DFT results

Se₆SnTaTi [No. 156], iodine substitutional on selenium (site 6 of 6), 1 in every 24 substituted by rVV10 -> substitutional energy -0.4 eV
IrNb [No. 51], zinc substitutional on iridium (site 1 of 2), 1 in every 12 substituted by PBEsol -> substitutional energy 1.0 eV
YB6 [Pm-3m], K substituting for Y, 1 in 4 by PBEsol (remark: doubtful) -> substitutional energy 1.3 eV
SnGe2Si3N8 [Imm2], O substituting for N (next to 2 Ge and 2 Si), 1 in 16 by HSE06 (remark: doubtful: it includes the strain energy of another functional's geometry) -> substitutional energy -0.2 eV
Al₂MgZn₂ [No. 139], silver substitutional on zinc, 1 in every 10 substituted by r2SCAN -> substitutional energy 0.1 eV
Hf5Si4 [P41212], Sb substituting for Si (site 1 of 2), 1 in 16 by optB88-vdW (remark: doubtful: it includes the strain energy of another functional's geometry) -> substitutional energy 1.4 eV
YPtCuGa2 [P4/nmm], Au substituting for Pt, 1 in 6 by r2SCAN+SOC (remark: doubtful: it includes the strain energy of another functional's geometry) -> substitutional energy 0.8 eV
BaNbO₈P₂ [No. 12], sulfur substitutional on oxygen (site 2 of 3), 1 in every 24 substituted by SCAN+rVV10 (remark: doubtful: it includes the strain energy of another functional's geometry) -> substitutional energy 2.9 eV
CRhTa₂ [No. 166], molybdenum substitutional on tantalum, 1 in every 14 substituted by LDA (remark: doubtful: it includes the strain energy of another functional's geometry) -> substitutional energy 0.9 eV
Ge₂Mg₆Sr [No. 123], zinc substitutional on germanium, 1 in every 8 substituted by r2SCAN+SOC (remark: doubtful: it includes the strain energy of another functional's geometry) -> substitutional energy 0.6 eV
MgCd2HgS4 [Pm], Bi substituting for Mg, 1 in 4 by r2SCAN+rVV10 -> substitutional energy 4.2 eV
InMgPt₂ [No. 123], zinc substitutional on indium, 1 in every 8 substituted by r2SCAN -> substitutional energy -0.2 eV
Cl₅Cs₂Sc [No. 123], iodine substitutional on chlorine (6-fold site), 1 in every 20 substituted by AM05 (remark: doubtful: it includes the strain energy of another functional's geometry) -> substitutional energy 1.5 eV
Cu3SbSe4 [I-42m], Mn substituting for Sb, 1 in 4 by PET-OMat-S (machine-learned potential) -> substitutional energy -0.4 eV
α-Ta, substitutional magnesium, 1 in every 32 substituted by BEEF-vdW -> substitutional energy 1.2 eV
trirutile O₆Ta₂Zn, sodium substitutional on tantalum, 1 in every 8 substituted by PBEsol -> substitutional energy 12.7 eV